Calculations on ordered AlP0.75Sb0.25 [Amm2] (ε_[100] = -1%, uniaxial) with vdW-DF3-opt2 yield an energy relative to the unstrained cell of 0.802 meV/atom and a uniaxial stress, positive in tension of -1.125 GPa.

Calculations on BaSnF6 [Fm-3m] ((001) plane strained biaxially by +1.6%) with PBEsol+D3 yield an energy relative to the unstrained cell of 4.359 meV/atom and a mean in-plane stress, positive in tension of 1.751 GPa.

With SevenNet-l3i5 (machine-learned potential), we obtain for ScSbNi2O6 [R3] (-1.5% biaxial (11-20) strain at constant perpendicular cell length) (remark: not the ground state) an energy relative to the unstrained cell of 6.160 meV/atom and a mean in-plane stress, positive in tension of -6.040 GPa.

With GGA-PBEsol, we obtain for layered hexagonal MgMoN2 (ε_[11-20] = -0.8%, uniaxial) an energy relative to the unstrained cell of 1.073 meV/atom and a uniaxial stress, positive in tension of -4.170 GPa.

With GGA-PBEsol, we obtain for CdCN2 [R-3m] (ε_[11-20] = +1.5%, uniaxial) an energy relative to the unstrained cell of 0.714 meV/atom and a uniaxial stress, positive in tension of 1.163 GPa.

Calculations on ScSnSbTe4 [R3m] (ε_[0001] = +1%, uniaxial) with optB88-vdW yield an energy relative to the unstrained cell of 0.378 meV/atom and a uniaxial stress, positive in tension of 0.395 GPa.

With SevenNet-l3i5 (machine-learned potential), we obtain for AlB2-type ZrB2 (ε_[1-100] = -1.6%, uniaxial) an energy relative to the unstrained cell of 3.227 meV/atom and a uniaxial stress, positive in tension of -6.268 GPa.

With PET-OMat-S (machine-learned potential), we obtain for GaAl2PAs2 [P3m1] (+1.2% biaxial strain in the (0001) plane) an energy relative to the unstrained cell of 3.070 meV/atom and a mean in-plane stress, positive in tension of 1.801 GPa.